HISS + one-dimensional multiphonon theory with HSE06 coupling predicts that the molybdenum interstitial in monoclinic HfO<sub>2</sub> (M<sub>tot</sub> = 1 μ_B at q = +1, M<sub>tot</sub> = 0 μ_B at q = 0) (remark: the spin is unsure; other routes probably dominate; such values missed their lab check badly, and real capture can be far faster) has an electron capture cross-section σ<sub>n</sub> at room temperature via direct multiphonon emission, defect charge q = +1 before capture of 2.1e-15 cm².
HISS + one-dimensional multiphonon theory with HSE06 coupling predicts that Si on N's site in wurtzite GaN (space group P63mc) (net spin 1 μB at charge 0 and 0 μB at charge -1) (remark: from an extrapolated curve; other routes probably dominate; such values missed their lab check badly, and real capture can be far faster) has a hole-capture cross section of the -1 charge state at room temperature, direct multiphonon process of 1.4e-21 cm².
HSE06 + one-dimensional multiphonon theory gives silicon-site vanadium in 4H-SiC (k configuration on the Si sublattice, M(q = 0) = 1 μ_B, M(q = -1) = 2 μ_B) (remark: from an extrapolated curve; other routes probably dominate; such values missed their lab check badly, and real capture can be far faster) a hole-capture cross section of the -1 charge state at room temperature, direct multiphonon process of 1.2e-22 cm², a hole-capture cross section of the -1 charge state at 150 K, direct multiphonon process of 1.6e-22 cm², a hole-capture cross section of the -1 charge state at 450 K, direct multiphonon process of 2.1e-22 cm², a nonradiative hole capture coefficient at room temperature, direct multiphonon emission, for a centre initially in charge state -1 of 1.1e-15 cm³/s and an E<sub>a</sub>(σ<sub>p</sub>) near 300 K, q = -1 before capture of 0.01 eV.
HISS + one-dimensional multiphonon theory with HSE06 coupling predicts that a defect pair of silicon-site gallium and the hydrogen interstitial in alpha-quartz SiO<sub>2</sub> (space group P3<sub>2</sub>21, no. 154) (net spin moment: 1 μB for charge -1, 0 μB for charge -2, metastable defect configuration for charge -2) (remark: it has rearranged away from the named sites; one charge is never the lowest (negative U); the pair isn't bound at some charges; the repulsion is overstated; such values missed their lab check badly, and real capture can be far faster) has an electron capture cross-section σ<sub>n</sub> at room temperature via direct multiphonon emission, defect charge q = -1 before capture of 4.8e-19 cm².
r2SCAN + one-dimensional multiphonon theory with HSE06 coupling gives silicon-site tantalum in zinc blende SiGe (space group F-43m, no. 216) (ordered alloy, total magnetic moment 0 μB for q = +1 and 1 μB for q = 0, metastable configuration for q = +1) (remark: one charge would lose its carrier to a band; other routes probably dominate; such values missed their lab check badly, and real capture can be far faster) a hole-capture cross section of the 0 charge state at room temperature, direct multiphonon process of 2.4e-21 cm².
HSE06 + one-dimensional multiphonon theory gives nitrogen on the aluminum site in w-AlN (net spin moment: 0 μB for charge 0, 1 μB for charge -1, metastable defect configuration for charge 0) (remark: a lower electronic state was found; other routes probably dominate; depends on where the coupling is taken; such values missed their lab check badly, and real capture can be far faster) a hole-capture cross section of the -1 charge state at room temperature, direct multiphonon process of 1.2e-16 cm², a hole-capture cross section of the -1 charge state at 150 K, direct multiphonon process of 1e-16 cm², a hole-capture cross section of the -1 charge state at 450 K, direct multiphonon process of 2.1e-16 cm², a nonradiative hole capture coefficient at room temperature, direct multiphonon emission, for a centre initially in charge state -1 of 1.1e-09 cm³/s and an E<sub>a</sub>(σ<sub>p</sub>) near 300 K, q = -1 before capture of 0.03 eV.
r2SCAN + one-dimensional multiphonon theory with HSE06 coupling gives gallium-site tungsten in monoclinic ZnGaInO<sub>4</sub> (space group P2/m, no. 10) (ordered cation arrangement, net magnetization 0 μB (q = +3), 1 μB (q = +2)) (remark: from an extrapolated curve; other routes probably dominate; such values missed their lab check badly, and real capture can be far faster) an electron capture cross-section σ<sub>n</sub> at room temperature via direct multiphonon emission, defect charge q = +3 before capture of 4.5e-17 cm².
DD-r2SCAN + one-dimensional multiphonon theory with HSE06 coupling gives a vacancy of N next to a vacancy of Si in beta-Si3N4 (space group P63/m) (on the N site with 3 Si neighbours at a mean 1.73 Å, net spin 3 μB at charge +2 and 2 μB at charge +1) (remark: the same atoms are lower as another defect; the spin is unsure; a real capture probably passes through an excited state; from an extrapolated curve; such values missed their lab check badly, and real capture can be far faster) a hole-capture cross section of the +1 charge state at room temperature, direct multiphonon process of 1.6e-18 cm².
DD-r2SCAN + one-dimensional multiphonon theory with HSE06 coupling gives Ga on Si's site next to Pt on Si's site in diamond cubic Si (space group Fd-3m) (net spin 0 μB at charge +1 and 1 μB at charge 0) (remark: from an extrapolated curve; such values missed their lab check badly, and real capture can be far faster) a hole-capture cross section of the 0 charge state at room temperature, direct multiphonon process of 2.4e-17 cm².
DD-r2SCAN + one-dimensional multiphonon theory with HSE06 coupling gives gallium-site manganese in β-Ga<sub>2</sub>O<sub>3</sub> (space group C2/m, no. 12) (Ga site, CN = 6 (O), d<sub>avg</sub> = 2.00 Å, M = 4 μB (q = 0), 5 μB (q = -1)) (remark: depends on where the coupling is taken; such values missed their lab check badly, and real capture can be far faster) an electron capture cross-section σ<sub>n</sub> at room temperature via direct multiphonon emission, defect charge q = 0 before capture of 7.8e-16 cm².
r2SCAN + one-dimensional multiphonon theory with HSE06 coupling gives oxygen-site phosphorus in alpha-Al<sub>2</sub>O<sub>3</sub> (space group R-3c, no. 167) (net spin moment: 0 μB for charge +3, 1 μB for charge +2, metastable defect configuration for charge +2) (remark: it has rearranged away from the named sites; one charge is never the lowest (negative U); other routes probably dominate; depends on where the coupling is taken; such values missed their lab check badly, and real capture can be far faster) an electron capture cross-section σ<sub>n</sub> at room temperature via direct multiphonon emission, defect charge q = +3 before capture of 3.8e-18 cm².